DFT results

Task: estimate the DFT-PBEsol result for Si3GeSn2 (space group P3m1, trigonal).
Answer: energy of formation 0.12 eV per atom

Task: estimate the MACE-MPA-0 (machine-learned potential) result for MgAu3In2 (space group P-3m1).
Answer: energy of formation -0.29 eV per atom

Task: estimate the DFT-PBEsol result for FrCsPb2F6 (space group Fm-3m).
Answer: energy of formation -2.47 eV per atom

Task: estimate the AM05 result for CeZn2GaAl (space group Imm2, orthorhombic) (remark: doubtful: it includes the strain energy of another functional's geometry).
Answer: energy of formation -0.38 eV per atom

Task: estimate the DFT-PBEsol result for WRh2Al3 (space group P4/mmm, tetragonal).
Answer: energy of formation -0.65 eV per atom

Task: estimate the DFT-HSE06 result for MoNiAu2 (space group P4mm, tetragonal) (remark: doubtful: it includes the strain energy of another functional's geometry).
Answer: energy of formation 0.17 eV per atom

Task: estimate the DFT-PBEsol result for Y2Co3Ge (space group R-3m, rhombohedral).
Answer: energy of formation -0.40 eV per atom

Q: What does DFT (LDA) give for TiAlSi (space group Cmcm, orthorhombic)?
A: The energy of formation is -0.55 eV per atom.

Q: What does DFT-r2SCAN give for Co2WAl (space group P4/mmm, tetragonal)?
A: The energy of formation is -0.21 eV per atom.

Task: estimate the RPA@r2SCAN result for BeS (space group P-3m1).
Answer: energy of formation -1.25 eV per atom
Experiment gives BeS (F-43m) a formation enthalpy of -56.1 kcal/mol (298 K).

Task: estimate the SCAN+rVV10 result for ZrTi2N3 (space group R32, rhombohedral) (remark: doubtful: it includes the strain energy of another functional's geometry).
Answer: energy of formation -1.91 eV per atom

Task: estimate the r2SCAN+D3(BJ) result for In2Sc3P2N3 (space group C2/m, monoclinic).
Answer: energy of formation -0.97 eV per atom

Q: What does RPA@r2SCAN give for NiRhAl2 (space group P4/mmm, tetragonal)?
A: The energy of formation is -0.82 eV per atom.

Task: estimate the MACE-MPA-0+D3(BJ) (machine-learned potential) result for gallium tantalate (GaTaO4) (space group F-43m, cubic).
Answer: energy of formation -2.45 eV per atom

Task: estimate the DFT-PBEsol result for Ga7AsSb6 (space group R3m, rhombohedral).
Answer: energy of formation -0.14 eV per atom

Q: What does DFT-PBEsol give for KSrP (space group F-43m, cubic)?
A: The energy of formation is -0.66 eV per atom.